Simulation summary

According to r2SCAN+U, Cl18Nb6Tl2V (R-3) has an rms vibrational amplitude of chlorine in the c direction at 298 K of 0.113 Å and an rms displacement of Cl perpendicular to c at 298 K of 0.112 Å.
At the r2SCAN+rVV10 level, CoCsHoSe3 (Cmcm) shows a u_rms(Co) along a at 298 K of 0.101 Å, a square root of the b-axis mean-square displacement of Co at 298 K of 0.125 Å, an rms vibrational amplitude of cobalt in the c direction at 298 K of 0.103 Å, a u_rms(Se) along a at 298 K of 0.100 Å, a square root of the b-axis mean-square displacement of Se at 298 K of 0.113 Å and an rms vibrational amplitude of selenium in the c direction at 298 K of 0.104 Å.
According to r2SCAN+U, cobalt hydroxychloride (Co2(OH)3Cl) (C2/m) has a u_rms(H) along a at 298 K of 0.179 Å, a square root of the b-axis mean-square displacement of H at 298 K of 0.160 Å, an rms vibrational amplitude of hydrogen in the c direction at 298 K of 0.173 Å, a u_rms(Cl) along a at 298 K of 0.101 Å, a square root of the b-axis mean-square displacement of Cl at 298 K of 0.116 Å and an rms vibrational amplitude of chlorine in the c direction at 298 K of 0.105 Å.
At the r2SCAN+U level, ludwigite B2Ni5O10Sn shows a u_rms(B) along a at 298 K of 0.064 Å, a square root of the b-axis mean-square displacement of B at 298 K of 0.071 Å, an rms vibrational amplitude of boron in the c direction at 298 K of 0.061 Å, a u_rms(O) along a at 298 K of 0.067 Å, a square root of the b-axis mean-square displacement of O at 298 K of 0.079 Å and an rms vibrational amplitude of oxygen in the c direction at 298 K of 0.065 Å.
At the r2SCAN level, InAl(BO3)2 (R-3) shows an rms vibrational amplitude of oxygen in the c direction at 298 K of 0.076 Å and an rms displacement of O perpendicular to c at 298 K of 0.062 Å.
At the r2SCAN+rVV10 level, beta-lithium aluminium hydride shows an rms vibrational amplitude of lithium in the c direction at 298 K of 0.221 Å, an rms displacement of Li perpendicular to c at 298 K of 0.166 Å, an rms vibrational amplitude of aluminum in the c direction at 298 K of 0.144 Å, an rms displacement of Al perpendicular to c at 298 K of 0.113 Å, an rms vibrational amplitude of hydrogen in the c direction at 298 K of 0.176 Å and an rms displacement of H perpendicular to c at 298 K of 0.172 Å.
According to r2SCAN+U, NiO4SnZn (Imma) has a u_rms(Sn) along a at 298 K of 0.066 Å, a square root of the b-axis mean-square displacement of Sn at 298 K of 0.052 Å, an rms vibrational amplitude of tin in the c direction at 298 K of 0.060 Å, a u_rms(O) along a at 298 K of 0.072 Å, a square root of the b-axis mean-square displacement of O at 298 K of 0.069 Å and an rms vibrational amplitude of oxygen in the c direction at 298 K of 0.071 Å.
At the r2SCAN level, AlCmO3 (R-3c) shows an rms vibrational amplitude of aluminum in the c direction at 298 K of 0.057 Å, an rms displacement of Al perpendicular to c at 298 K of 0.057 Å, a r.m.s. atomic displacement √⟨u_c²⟩ of Cm in the c direction at T = 298 K of 0.073 Å, a Cm rms vibrational amplitude normal to the c-axis at 298 K of 0.065 Å, an rms vibrational amplitude of oxygen in the c direction at 298 K of 0.084 Å and an rms displacement of O perpendicular to c at 298 K of 0.075 Å.
According to r2SCAN, CuP2O6 (C2/c) has a u_rms(Cu) along a at 298 K of 0.112 Å, a square root of the b-axis mean-square displacement of Cu at 298 K of 0.075 Å, an rms vibrational amplitude of copper in the c direction at 298 K of 0.083 Å, a u_rms(P) along a at 298 K of 0.096 Å, a square root of the b-axis mean-square displacement of P at 298 K of 0.072 Å and an rms vibrational amplitude of phosphorus in the c direction at 298 K of 0.084 Å.
At the r2SCAN level, potassium metaborate (KBO2) (R-3c) shows an rms vibrational amplitude of potassium in the c direction at 298 K of 0.139 Å, an rms displacement of K perpendicular to c at 298 K of 0.125 Å, an rms vibrational amplitude of boron in the c direction at 298 K of 0.138 Å, an rms displacement of B perpendicular to c at 298 K of 0.099 Å, an rms vibrational amplitude of oxygen in the c direction at 298 K of 0.174 Å and an rms displacement of O perpendicular to c at 298 K of 0.105 Å.
According to r2SCAN, Ag2CaO4 (I41/a) has an rms vibrational amplitude of silver in the c direction at 298 K of 0.061 Å, an rms displacement of Ag perpendicular to c at 298 K of 0.071 Å, an rms vibrational amplitude of calcium in the c direction at 298 K of 0.084 Å, an rms displacement of Ca perpendicular to c at 298 K of 0.084 Å, an rms vibrational amplitude of oxygen in the c direction at 298 K of 0.075 Å and an rms displacement of O perpendicular to c at 298 K of 0.089 Å.
At the r2SCAN level, Ba10O24P6S (P-3) shows an rms vibrational amplitude of sulfur in the c direction at 298 K of 0.123 Å and an rms displacement of S perpendicular to c at 298 K of 0.098 Å.
According to r2SCAN+U, manganese metastannate (MnSnO3) (R3c) has an rms vibrational amplitude of manganese in the c direction at 298 K of 0.086 Å, an rms displacement of Mn perpendicular to c at 298 K of 0.072 Å, an rms vibrational amplitude of tin in the c direction at 298 K of 0.058 Å, an rms displacement of Sn perpendicular to c at 298 K of 0.055 Å, an rms vibrational amplitude of oxygen in the c direction at 298 K of 0.083 Å and an rms displacement of O perpendicular to c at 298 K of 0.073 Å.
At the r2SCAN+U level, Ba2Sr2Fe4O11 (Cmmm) shows a u_rms(Fe) along a at 298 K of 0.069 Å, a square root of the b-axis mean-square displacement of Fe at 298 K of 0.059 Å, an rms vibrational amplitude of iron in the c direction at 298 K of 0.061 Å, a u_rms(O) along a at 298 K of 0.083 Å, a square root of the b-axis mean-square displacement of O at 298 K of 0.087 Å and an rms vibrational amplitude of oxygen in the c direction at 298 K of 0.084 Å.
According to r2SCAN+rVV10, BaMgSb2Sn (Cmc21) has a u_rms(Ba) along a at 298 K of 0.110 Å, a square root of the b-axis mean-square displacement of Ba at 298 K of 0.113 Å, an rms vibrational amplitude of barium in the c direction at 298 K of 0.140 Å, a u_rms(Mg) along a at 298 K of 0.118 Å, a square root of the b-axis mean-square displacement of Mg at 298 K of 0.117 Å and an rms vibrational amplitude of magnesium in the c direction at 298 K of 0.134 Å.
According to r2SCAN+U, Mn2VO6 (P42/mnm) has an rms vibrational amplitude of manganese in the c direction at 298 K of 0.048 Å, an rms displacement of Mn perpendicular to c at 298 K of 0.052 Å, an rms vibrational amplitude of vanadium in the c direction at 298 K of 0.050 Å, an rms displacement of V perpendicular to c at 298 K of 0.060 Å, an rms vibrational amplitude of oxygen in the c direction at 298 K of 0.059 Å and an rms displacement of O perpendicular to c at 298 K of 0.070 Å.